DFT results

Task: estimate the PBEsol result for Ruddlesden–Popper Sr4Ti3O10 (remark: doubtful: it includes the strain energy of another functional's geometry).
Answer: ΔH_f -3.23 eV/atom

Task: estimate the LDA result for GeZrO3 in I4/m (remark: doubtful: it includes the strain energy of another functional's geometry).
Answer: ΔH_f -2.61 eV/atom

Task: estimate the r2SCAN result for LuAlO3 in C2/m (remark: doubtful: it includes the strain energy of another functional's geometry).
Answer: ΔH_f -3.55 eV/atom

Task: estimate the r2SCAN result for RuNi in P-3m1 (remark: doubtful: it includes the strain energy of another functional's geometry).
Answer: ΔH_f 0.14 eV/atom